Task: estimate the mBJ result for Mg4SSe2Te (Pmm2).
Answer: computed min. direct gap 3.165 eV